Crystal, Space group, System, Theory, Calculated band gap [eV], experiment
ordered In0.5Ga0.5Sb, P3m1, -, r2SCAN+rVV10, 0.00, "In0.5Ga0.5Sb (alloy, F-43m): band gap = 0.43 eV"
AgLiO, P4/mmm, at 2.5 GPa, PBE+D3(BJ), 0.00, -